Calculated properties

Crystal & Functional & Remark & Upper-bound log10 k(p→∞) at 200 °C, with k in s⁻¹ & Upper-bound log10 k(p→∞) at 300 °C, with k in s⁻¹ & Upper-bound log10 k(p→∞) at 400 °C, with k in s⁻¹ \\
\hline
gas-phase reaction ZrCl(NH2)3 → Zr(NH2)3 + Cl & a collision-limit estimate on ωB97M(2)//PBE0-D3(BJ) & not checked against measurements & -39.4 & -29.6 & -22.8 \\